First-principles data

AlN(0001) surface with 3/4 ML NH₂ and 1/4 ML NH₃ atop Al, after substitution of F for 3.0 NH₂ per nm², surface unit cell of 1.00 nm² / r2SCAN+rVV10 (remark: the polar slab has an unscreened field) / mean net atomic charge (Bader) of added F with 1 Al neighbors -0.90 e / average F-Al distance for added F with 1 bonded Al neighbors 1.710 angstrom
beta-silicon carbide, Hf_C defect / HSE06 / shortest Hf–Si bond length, q = +4 2.38 angstrom / Hf displacement from the ideal lattice site, charge state +4 1.10 angstrom / shortest Hf–C bond length, q = +3 2.14 angstrom / Hf displacement from the ideal lattice site, charge state +3 1.29 angstrom / shortest Hf–C bond length, q = +2 2.15 angstrom / Hf displacement from the ideal lattice site, charge state +2 1.31 angstrom
c-[CH(SiI₃)CHCHCHCH] adsorbed on MnP-structured RhSi(011) with Si termination (axis order b < a < c) / r2SCAN+rVV10//rev-vdW-DF2 (remark: the same calculation in rev-vdW-DF2 missed its lab check on binding energies) / harmonic-oscillator adsorption free energy at 10 Pa, 200 °C -0.55 eV / harmonic-oscillator adsorption free energy at 10 Pa, 300 °C -0.22 eV / harmonic-oscillator adsorption free energy at 10 Pa, 400 °C 0.10 eV
CCHCHCC* → CHCHCC* + C* on Mo(111) / optB88-vdW//rev-vdW-DF2 (remark: the same calculation in rev-vdW-DF2 missed its lab check; a much lower path may exist) / activation energy from the adsorbed reactant 1.30 eV
m-zirconia, Mo_Zr defect, total magnetization (μB): 1 for q = +1, 2 for q = 0 / HSE06 / charge-state transition level (+/0) referenced to the VBM 2.68 eV / charge-state transition level (+/0) under the CBM 2.61 eV
m-hafnium oxide, Hg_Hf defect, total magnetization (μB): 0 for q = +2, 1 for q = +1 / r2SCAN + one-dimensional multiphonon theory with HSE06 coupling (remark: the host also self-traps holes; such values missed their lab check badly, and real capture can be far faster) / σp (direct multiphonon, 300 K, q = +1) 4.9e-19 cm²
a-InGaZnO₄ obtained at a quenching rate of 270 K ps⁻¹, O atom (bonded to 1 Ga and 2 Zn at 1.83 to 1.91 Å), melt-quench model no. 3, without defects / r2SCAN with semicore states (remark: such values missed their lab check; a learned potential made the glass) / ¹⁷O NMR quadrupolar coupling parameter C_Q 5.18 MHz
α-quartz silica [P3₂21, #154], (B_Si + Mg_Si) complex, charge 0, spin 1/2, about C1 symmetry, nucleus: O with 1 O at 1.33 Å and 1 Mg at 2.12 Å, part of the defect and with the most spin / HSE06 / oxygen-17 hyperfine interaction tensor eigenvalue closest to zero 60.1 MHz / ¹⁷O principal hyperfine coupling constant (middle by magnitude) 61.5 MHz / oxygen-17 hyperfine interaction tensor eigenvalue farthest from zero -275 MHz / core-polarization contribution to the ¹⁷O isotropic hyperfine coupling constant 92.9 MHz
gas-phase DEA pathway from P(SH)₃ to the fragment anion SH⁻ and its neutral counterpart P(SH)₂ / PBE0-D3(BJ)//ωB97X-D3(BJ) (remark: not checked against measurements) / thermodynamic threshold (T = 0 K) 0.38 eV
In-Ga-Zn oxide (amorphous, 10:1:1 metal atomic ratio), In atom (bonded to 5 O; 2.71 Å from the defect) at interstitial H (charge +1; as a hydroxyl; nearest metals In at 2.6 Å, In at 2.7 Å, In at 2.7 Å, Ga at 2.9 Å and In at 3.0 Å) / r²SCAN (remark: not checked against measurements; a learned potential made the glass; without the cell's charged background, about 0.2 eV higher per unit of positive charge; with the core hole its sign may differ) / initial-state ΔBE(In 1s) vs. the In mean in the defect-free film 0.26 eV / change in the atom's initial-state In 1s binding energy on introducing the defect 0.20 eV
the third intermediate in the aqueous cleavage of the Si-N bond of Si(NH2)3-NHSiH3 (a cluster model of silicon nitride) by water (helped by ethylenediamine), 3 further explicit waters, etchant at 1 mol/L, associative path; at this point: adduct / B3LYP-D4/C-PCM / r(Si–N_leaving) 1.746 angstrom / Si–O bond distance (new bond) 1.722 angstrom / ∠(new ligand–central atom–leaving group) 93 deg
gas-phase dissociative ionization e⁻ + SeMe(SiH3) → SeMe⁺ + SiH3 + 2 e⁻ / r2SCAN-D4//ωB97X-D3(BJ) (remark: not checked against measurements) / thermodynamic threshold (T = 0 K) 11.80 eV
a single Ir adatom on Ir(111) with Sn in a quarter of its top layer / transition-state theory on r2SCAN+rVV10 (remark: not checked against measurements; the added element's arrangement is assumed; the prefactor is assumed, and may be tenfold off) / adatom-surface atom exchange rate per path at 25 °C 40 s⁻¹ / adatom-surface atom exchange rate per path at 100 °C 4900 s⁻¹ / adatom-surface atom exchange rate per path at 250 °C 1.2e+06 s⁻¹ / adatom-surface atom exchange rate per path at 400 °C 2.5e+07 s⁻¹
gas-phase reaction TeH(tBu) → TeH + tBu / a collision-limit estimate on ωB97M(2)//PBE0-D3(BJ) (remark: not checked against measurements; spin-orbit coupling is treated only roughly) / log10 of the upper limit to the high-pressure-limit rate constant (s⁻¹) at 200 °C -4.6 / log10 of the upper limit to the high-pressure-limit rate constant (s⁻¹) at 300 °C -0.6 / log10 of the upper limit to the high-pressure-limit rate constant (s⁻¹) at 400 °C 2.1
gas-phase reaction BiCl2(OiPr) → BiCl2 + OiPr / ωB97M(2)//PBE0-D3(BJ) (remark: not checked against measurements) / ΔH_diss(298 K) of the bond 272.2 kJ/mol
180° ferroelectric domain wall parallel to (100) in the polar orthorhombic (Pca2_1) phase of Zr₀.₇₅Hf₀.₂₅O₂, with the tetragonal pattern kept and the polar layers shifted by half a cell, cations ordered with one Hf in each 12-atom cell / LDA on r2SCAN+rVV10 geometries (remark: not checked against measurements; the cell's two walls may interact) / domain wall energy per unit area 446.4 mJ/m² / barrier for rigid one-step wall motion, O staying in its cation tetrahedron 21.4 mJ/m²
electron-impact fragmentation of HCOOH gas into a rearranged O₂CH⁺ cation and the atomic anion H⁻, parent molecule: formic acid / r2SCAN-D4//ωB97X-D3(BJ) (remark: not checked against measurements) / thermodynamic threshold (T = 0 K) 11.51 eV
Al₂SiO₅ film on the GaN(0001) substrate, N atom (bonded to 1 Si at 1.89 Å and 3 Ga at 1.93 to 2.01 Å; 0.8 Å into the GaN from the interface at the N face (000-1) of GaN) in a stack / PBEsol ΔSCF on HSE06 geometries (remark: atoms' shifts narrowly missed their lab check; one small model of the interface) / N 1s binding energy shift relative to the average inside the GaN layer 0.24 eV / N 1s core-level shift in the initial-state approximation, referenced to the mean line inside the GaN 0.07 eV / electronic relaxation contribution to the N 1s BE shift from the average over interior nitrogen atoms of the GaN 0.17 eV
gaseous SiF2ClBr⁺, doublet, cation of: bromochlorodifluorosilane / ωB97X-D3(BJ) / θ_F-Si-F 114 deg
interstitial F at the Σ5 symmetric tilt grain boundary (310)[001] in NiSi₂ with the fluorite (CaF2) structure, 1 solute atom per 0.92 nm² / r²SCAN (remark: not checked against measurements; the fracture surfaces are metastable; the cut leaves faces that lie above the crystal's plain ones) / change in Griffith work of interfacial separation per solute atom (Rice-Wang, negative if embrittling), solute kept at the site where cleavage finds it -0.81 eV / solute-induced change in work of separation, without solute migration to a more stable surface site -0.14 J/m^2 / segregation energy to the free surface from an interstitial site in bulk NiSi₂, solute left where cleavage leaves it (negative if bound) -3.21 eV
dissociation of adsorbed SiH₂Cl₂ into adsorbed SiHCl₂ and H on Co/Si-terminated CoSi(100) with 20.5 preadsorbed Co atoms per nm², 1.17 nm² surface supercell / r2SCAN+rVV10//rev-vdW-DF2 (remark: not checked against measurements; the energy of spin polarization is rev-vdW-DF2's; it may split as it lands; an adsorbed state may be short-lived; the slab's lower magnetic state isn't used) / ΔE_rxn (species adsorbed separately) -2.57 eV
the reaction Al(CH3CH(CH2)CH3)3* → Al(CH3CH(CH2)CH3)2* + CH3CH(CH2)CH3* on Al/Ni-terminated NiAl(110) / harmonic transition-state theory on optB88-vdW//rev-vdW-DF2 (remark: the same calculation in rev-vdW-DF2 missed its lab check on barriers) / log10 of the forward rate constant in s⁻¹ at 200 °C 11.2 / log10 of the forward rate constant in s⁻¹ at 300 °C 11.4 / log10 of the forward rate constant in s⁻¹ at 400 °C 11.5 / 300 °C reverse rate constant per site at unit coverages, log10(k/s⁻¹) 8.0 / reactive sticking coefficient at 300 °C (log10) 0.0
In-Ga-Zn oxide (amorphous, 2:1:3 metal atomic ratio), Zn atom (neighbours O at 1.89, 1.99, 2.02 and 2.04 Å; nearest metal In at 3.03 Å; 5.02 Å from the defect) at an O vacancy holding one H (charge 0; as H on metal; the missing O was bonded to 2 In and 2 Zn; nearest metals Zn at 1.9 Å, In at 2.0 Å, Zn at 2.0 Å, In at 2.5 Å and In at 3.5 Å) / r²SCAN (remark: not checked against measurements; a learned potential made the glass; it may ionize in a larger cell; the isotropic part lacks core polarization; this form is never the stable one in HSE06) / isotropic value of the ⁶⁷Zn hyperfine A tensor 29.1 MHz / ⁶⁷Zn hyperfine principal value (smallest in magnitude) 28.1 MHz / intermediate-magnitude principal component of the zinc-67 hyperfine interaction 28.2 MHz / largest-magnitude principal value of the ⁶⁷Zn hyperfine tensor 30.8 MHz
monoclinic ordered Hf₀.₅Zr₀.₅O₂ [Pc, #7], Si_Hf defect, polar orthorhombic phase, Hf and Zr in alternate (001) planes, charge +1, spin 1/2, about C1 symmetry, nucleus: Si with 4 O at 1.62 to 1.70 Å and 1 Zr at 2.94 Å, part of the defect, 3.3 Å from the atom with the most spin / PBEsol on HSE06 geometries (remark: the isotropic part lacks core polarization) / Fermi-contact hyperfine coupling a for silicon-29 0.68 MHz / axial component b of the ²⁹Si hyperfine tensor (A∥ = a + 2b) -0.31 MHz
Langmuir–Hinshelwood step TiI₃(ad) + Al(CH₃CH(CH₂)CH₃)3I(ad) → Ti(CH₃CH(CH₂)CH₃)I3(ad) + Al(CH₃CH(CH₂)CH₃)2I(ad) on Al-terminated Al₃Ti(110) / rev-vdW-DF2 (remark: this method puts whole depositions too far uphill) / ΔE_rxn (species adsorbed separately) -0.28 eV
bare Ru(0001), surface Ru atom (bonded to 9 Ru, and to O of the adsorbate; level with the adsorbate-free surface's top heavy atom) beside intact adsorbed tBuCOOH, coverage 0.99 per nm² / r2SCAN+rVV10 / shortest Ru-Ru bond distance 2.60 angstrom / longest Ru-Ru bond distance 2.73 angstrom / bond length between surface Ru and adsorbate O 2.13 angstrom
H⁺ fragment ion production via e⁻ + CdH₂ → CdH + H⁺ + 2e⁻ in the gas phase / r2SCAN-D4//ωB97X-D3(BJ) (remark: not checked against measurements) / thermodynamic threshold (T = 0 K) 16.56 eV
organosilicate glass (SiCOH) with one methyl group to three Si (modelled as Si30C10O55H30), reaction Si-CH3 + HF → Si-F + CH4 of one molecule with one Si-CH3 bond, at one 1.83 Å bond picked as typical, with the attacked Si bonded to 3 O and 1 C, and the leaving C to 3 H and 1 Si at angles of 110°, 111° and 112° to the bond, before the molecule comes / r2SCAN+rVV10 (remark: the glass is a bond-switching model) / partial charge of the attacked silicon from Bader analysis 3.16 e / atoms-in-molecules (AIM) net charge of the leaving carbon -0.74 e
bare Rh(111), surface Rh atom (bonded to 9 Rh, and to Se of the adsorbate; 0.1 Å above the adsorbate-free surface's top heavy atom) beside reacted H2Se (split into Se (on Rh) and 2 × H (on Rh)), coverage 1.01 per nm² / r2SCAN+rVV10 (remark: other products may be lower) / shortest Rh-Rh bond distance 2.63 angstrom / longest Rh-Rh bond distance 2.74 angstrom / bond length between surface Rh and adsorbate Se 2.36 angstrom
the aqueous cleavage of the Ge-H bond of GeH(GeH3)2-H (a cluster model of germanium) by OH⁻, 4 further explicit waters, etchant at 1 mol/L, direct path with no adduct / ωB97M-V/SMD//B3LYP-D4 (remark: this method missed its lab check) / Gibbs free energy of the reactant complex relative to the separated reactants at 25 °C 28.0 kJ/mol / free energy at 25 °C of the bond-cleaved intermediate with a new group on the centre, relative to the isolated reactants 113.1 kJ/mol / ΔG(separated reactants → TS2) at 25 °C (H transfer) 119.5 kJ/mol / ΔG of the product complex vs. separated reactants (25 °C) 21.2 kJ/mol
amorphous gallium zinc oxide with an atomic Ga:Zn ratio of 5:1, Ga atom (bonded to 5 O; 3.88 Å from the defect) at an O vacancy holding two H (charge +2; as one H on metal and a hydroxyl; the missing O was bonded to 2 Ga and 2 Zn; nearest metals Ga at 1.8 Å, Zn at 2.2 Å, Ga at 2.3 Å, Zn at 2.5 Å and Ga at 3.2 Å) / r²SCAN (remark: such values missed their lab check; a learned potential made the glass) / ⁷¹Ga quadrupole coupling constant (C_Q) 20.3 MHz / quadrupolar asymmetry parameter ηQ 0.24
gas-phase dissociative ionization e⁻ + SiMe2F(NHSiMe3) → SiMe2(NHSiMe3)⁺ + F + 2 e⁻ / PBE0-D3(BJ)//ωB97X-D3(BJ) (remark: not checked against measurements) / thermodynamic threshold (T = 0 K) 12.13 eV